{"formula": "Sc4NiIn3", "sg": "P4/mmm", "case": "no spin", "xc": "DFT (r2SCAN)", "density of states within about 0.4 eV of the Fermi level [states/eV per atom]": 0.666, "energy relative to the ferromagnetic start [meV per Ni atom]": 91.08}
{"formula": "β-AgGaO2", "xc": "DFT-PBEsol", "median energy of the optical transitions [eV]": 3.954}
{"formula": "tetragonal Ta4Os2NiPdSn4", "sg": "I-4, No. 82", "case": "(001) in-plane biaxial strain of +3%", "xc": "r2SCAN0+SOC", "calculated band gap [eV]": 1.24}
{"formula": "tetragonal TiSnN2H2", "sg": "P4mm, No. 99", "xc": "DFT (LDA)", "density of states within about 0.2 eV of the Fermi level [states/eV per atom]": 0.277}
{"formula": "orthorhombic La3TiO4Cl5", "sg": "Pnma, No. 62", "case": "(100) in-plane biaxial strain of -1%", "xc": "hybrid DFT (HSE06)", "calculated band gap [eV]": 5.17}
{"formula": "LiVPtHg", "sg": "F-43m", "case": "on the lattice of LiVPtZn", "xc": "DFT (r2SCAN)", "shear modulus (Hill average) [GPa]": 47.75, "Young's modulus (Hill average) [GPa]": 135.1, "elastic constant C11 [GPa]": 283.4, "elastic constant C12 [GPa]": 254.3, "elastic constant C44 [GPa]": 99.68}
{"formula": "tetragonal CaIr2Pb7", "sg": "I4/mmm, No. 139", "xc": "DFT (r2SCAN)", "bulk modulus [GPa]": 66}
{"formula": "cubic VPt", "sg": "Pm-3m, No. 221", "case": "with the lattice vectors of TiPt", "xc": "GAM", "reflectance at 589 nm [%]": 53.86, "refractive index at 589 nm": 1.664, "extinction coefficient at 589 nm": 2.707, "refractive index at 193 nm": 1.355, "extinction coefficient at 193 nm": 2.077}
{"formula": "trigonal In3NAs2", "sg": "P3m1, No. 156", "xc": "hybrid DFT (HSE06)", "calculated band gap [eV]": 0.00}
{"formula": "TlRbLi2TeSe", "sg": "Pm", "xc": "DFT-PBEsol", "volume [Å³ per atom]": 27.3}
{"formula": "rhombohedral Nb3IrNi3Si5", "sg": "R3m, No. 160", "xc": "DFT-PBEsol", "density of states within about 0.4 eV of the Fermi level [states/eV per atom]": 0.456}
{"formula": "cubic RuNi3", "sg": "Pm-3m, No. 221", "xc": "rSCAN", "remark": "doubtful: it includes the strain energy of another functional's geometry", "formation energy [eV per atom]": 0.20}
{"formula": "tetragonal Sr2HgSn", "sg": "P4/mmm, No. 123", "case": "P4/mmm configuration, 67% heteroatomic pairs", "xc": "DFT (r2SCAN)", "volume [Å³ per atom]": 32.6}
{"formula": "IrRh2Fe3Pt2", "sg": "Fmmm", "xc": "MACE-MPA-0 (machine-learned potential)", "formation energy [eV per atom]": -0.12}
{"formula": "RbNdO2", "sg": "R-3m", "xc": "PBEsol+SOC", "magnetic moment [μB per atom]": 0.74}
{"formula": "monoclinic Ga6PAs5", "sg": "C2, No. 5", "xc": "SevenNet-0 (machine-learned potential)", "elastic Debye temperature [K]": 278.9}
{"formula": "RuCu3Co5", "sg": "I-4m2", "xc": "DFT-PBEsol", "formation energy [eV per atom]": 0.77}
{"formula": "monoclinic NaAuCl4", "sg": "C2/c, No. 15", "xc": "DFT (LDA)", "hole mass (harmonic mean over directions) [m_e]": 2.139}
{"formula": "monoclinic La6HfSc2", "sg": "C2/m, No. 12", "case": "C2/m configuration, 67% heteroatomic pairs", "xc": "AM05", "density of states within about 0.4 eV of the Fermi level [states/eV per atom]": 1.429}
{"formula": "hexagonal Mg3Zn4Si2", "sg": "P-62m, No. 189", "xc": "hybrid DFT (HSE06)", "formation energy [eV per atom]": -0.04}
{"formula": "rhombohedral Mn2S3", "sg": "R-3c, No. 167", "xc": "PBEsol+SOC", "magnetic moment [μB per atom]": 0.00}
{"formula": "tetragonal NaIn3Sb2Te2", "sg": "P-4m2, No. 115", "xc": "DFT (LDA)", "remark": "doubtful: it includes the strain energy of another functional's geometry", "formation energy [eV per atom]": -0.28}
{"formula": "rhombohedral HgSnF6", "sg": "R-3, No. 148", "case": "with the lattice vectors of HgVF6", "xc": "hybrid DFT (HSE06)", "calculated smallest direct gap [eV]": 4.507}
{"formula": "cubic NaNiF3", "sg": "Pm-3m, No. 221", "xc": "SevenNet-0 (machine-learned potential)", "bulk modulus [GPa]": 77}
{"formula": "rhombohedral In7NAs3Sb3", "sg": "R3m, No. 160", "xc": "AM05", "density of states within about 0.4 eV of the Fermi level [states/eV per atom]": 0.113}
{"formula": "cubic NiAgAl2", "sg": "Fm-3m, No. 225", "xc": "AM05", "lowest optical phonon at the zone centre (negative if imaginary) [cm⁻¹]": 136.3}
{"formula": "monoclinic HgCd3SeTe3", "sg": "Cm, No. 8", "xc": "HISS", "calculated smallest direct gap [eV]": 1.189}
{"formula": "rhombohedral SbAlO3", "sg": "R3m, No. 160", "xc": "DFT (r2SCAN)", "calculated smallest direct gap [eV]": 3.572}
{"formula": "orthorhombic Pt3PdNi4", "sg": "Pmm2, No. 25", "xc": "DFT-PBEsol", "longitudinal speed of sound in a polycrystal [km/s]": 4.844, "transverse speed of sound in a polycrystal [km/s]": 2.364, "elastic Debye temperature [K]": 337.6}
{"formula": "orthorhombic GaSc3N4", "sg": "Imm2, No. 44", "xc": "DFT (r2SCAN)", "density [g/cm³]": 4.186, "mean distance to the nearest neighbour [Å]": 2.057, "lattice constant a [Å]": 3.581, "lattice constant b [Å]": 9.085, "lattice constant c [Å]": 6.356, "mean distance from the Sc site to its 5 nearest neighbours [Å]": 2.170}
{"formula": "trigonal Zn3Ga3Si2TaO14", "sg": "P321, No. 150", "xc": "MACE-MPA-0 (machine-learned potential)", "lowest optical phonon at the zone centre (negative if imaginary) [cm⁻¹]": -105.7}
{"formula": "C8H14O4", "sg": "P1", "xc": "HSE06+D3(BJ)", "remark": "doubtful: the cell may not be fully relaxed", "electron effective mass [electron masses]": 6.01}